Calculated properties

- C6H15NO8 (space group P21): r²SCAN+rVV10 average Bader volume per C atom 6.2 Å3, average Bader volume per H atom 3.5 Å3, average Bader volume per O atom 16.4 Å3, average Bader volume per N atom 12.8 Å3
- YPt2Cu2 (space group I4/mmm): r2SCAN average Bader volume per Y atom 14.2 Å3, average Bader volume per Pt atom 23.0 Å3, average Bader volume per Cu atom 12.9 Å3
- Ga3O3N (space group Pm): r2SCAN average Bader volume per Ga atom 9.1 Å3, average Bader volume per O atom 14.6 Å3, average Bader volume per N atom 18.0 Å3
- MnGa2MoO6 (space group C2/c): r²SCAN+U average Bader volume per Mn atom 9.7 Å3, average Bader volume per Ga atom 8.8 Å3, average Bader volume per Mo atom 10.6 Å3, average Bader volume per O atom 13.2 Å3
- Bi12FeO20 (space group I222): r²SCAN+U average Bader volume per Bi atom 19.9 Å3, average Bader volume per Fe atom 8.8 Å3, average Bader volume per O atom 14.2 Å3
- Rb2Li14Sn3O14 (space group Immm): r2SCAN average Bader volume per Rb atom 24.0 Å3, average Bader volume per Li atom 2.9 Å3, average Bader volume per Sn atom 10.2 Å3, average Bader volume per O atom 16.3 Å3
- Y3Rh4 (space group R-3): r2SCAN average Bader volume per Y atom 14.0 Å3, average Bader volume per Rh atom 22.5 Å3
- Rb2PuO2Br4 (space group C2/m): r²SCAN+U average Bader volume per Rb atom 29.7 Å3, average Bader volume per Pu atom 16.5 Å3, average Bader volume per O atom 19.9 Å3, average Bader volume per Br atom 41.9 Å3
- BaSrZn2O2Se2 (space group P3m1): r2SCAN average Bader volume per Ba atom 26.0 Å3, average Bader volume per Sr atom 18.6 Å3, average Bader volume per Zn atom 14.1 Å3, average Bader volume per O atom 17.7 Å3, average Bader volume per Se atom 33.2 Å3
- BaH4I2O10·2H2O (space group C2/c): r2SCAN average Bader volume per Ba atom 24.2 Å3, average Bader volume per H atom 1.7 Å3, average Bader volume per I atom 8.8 Å3, average Bader volume per O atom 15.2 Å3
- Fr5AuPoO2 (space group P4/mmm): r²SCAN+rVV10 average Bader volume per Fr atom 43.0 Å3, average Bader volume per Au atom 34.8 Å3, average Bader volume per Po atom 65.3 Å3, average Bader volume per O atom 16.1 Å3
- ZnPdScO4 (space group C2/c): r2SCAN average Bader volume per Zn atom 11.1 Å3, average Bader volume per Pd atom 12.4 Å3, average Bader volume per Sc atom 8.2 Å3, average Bader volume per O atom 12.6 Å3
- NaIn(PO4)F (space group C2/c): r2SCAN average Bader volume per Na atom 8.7 Å3, average Bader volume per In atom 11.1 Å3, average Bader volume per P atom 2.8 Å3, average Bader volume per O atom 16.2 Å3, average Bader volume per F atom 13.3 Å3
- Tm3Ni6Al2 (space group Im-3m): r2SCAN average Bader volume per Tm atom 17.0 Å3, average Bader volume per Ni atom 16.2 Å3, average Bader volume per Al atom 10.5 Å3
- W5MoCr4 (space group P4/mmm): r2SCAN average Bader volume per W atom 16.6 Å3, average Bader volume per Mo atom 14.4 Å3, average Bader volume per Cr atom 10.8 Å3
- CaMn4Si5O15 (space group P-1): r²SCAN+U average Bader volume per Ca atom 11.7 Å3, average Bader volume per Mn atom 10.5 Å3, average Bader volume per Si atom 2.8 Å3, average Bader volume per O atom 15.2 Å3
- MgHf3Co8 (space group P3m1): r2SCAN average Bader volume per Mg atom 5.3 Å3, average Bader volume per Hf atom 13.9 Å3, average Bader volume per Co atom 14.4 Å3
- Ta5AuS (space group F-43m): r2SCAN average Bader volume per Ta atom 16.5 Å3, average Bader volume per Au atom 22.8 Å3, average Bader volume per S atom 18.4 Å3
- Y3HfSb5 (space group P63/mcm): r²SCAN+rVV10 average Bader volume per Y atom 16.6 Å3, average Bader volume per Hf atom 15.8 Å3, average Bader volume per Sb atom 33.2 Å3
- NaPb2PuBr8 (space group P-1): r²SCAN+U average Bader volume per Na atom 10.1 Å3, average Bader volume per Pb atom 25.9 Å3, average Bader volume per Pu atom 21.8 Å3, average Bader volume per Br atom 42.2 Å3
- Zr3Pd4Zn2 (space group C2/m): r2SCAN average Bader volume per Zr atom 14.1 Å3, average Bader volume per Pd atom 20.9 Å3, average Bader volume per Zn atom 15.1 Å3
- In5Se5Cl (space group P21/m): r²SCAN+rVV10 average Bader volume per In atom 21.2 Å3, average Bader volume per Se atom 31.1 Å3, average Bader volume per Cl atom 28.2 Å3
- LiRu2O4 (space group Pnma): r2SCAN average Bader volume per Li atom 3.4 Å3, average Bader volume per Ru atom 10.9 Å3, average Bader volume per O atom 11.4 Å3
- Pd6Au5Bi (space group Immm): r2SCAN average Bader volume per Pd atom 15.6 Å3, average Bader volume per Au atom 17.9 Å3, average Bader volume per Bi atom 18.0 Å3